Calculated properties

At the PBEsol level, the (10-10) facet of Sc₄IrCu₂Zn in R-3m (4.0 Å thick layer) shows a surface energy of 1.62 J/m².
According to r²SCAN, BaAuO2 in R-3m has a formation energy of -1.52 eV per atom.